Simulation summary

We ran LAK on r²SCAN geometries on an O atom (bonded to 1 Ga and 2 Zn; 3.21 Å from the defect) at an O vacancy holding one H (charge -1; as H on metal; the missing O was bonded to 2 In and 1 Ga; nearest metals In at 1.9 Å, Ga at 1.9 Å, In at 2.1 Å, Zn at 3.9 Å and Zn at 3.9 Å) in low-density amorphous InGaZnO₄ (5.53 g/cm³) (remark: such values missed their lab check; a learned potential made the glass; metals trap two of the electrons, and in HSE06 such forms are almost never as stable as charge +1) and found that its electric quadrupole coupling constant C_Q of the O-17 nucleus is -4.19 MHz.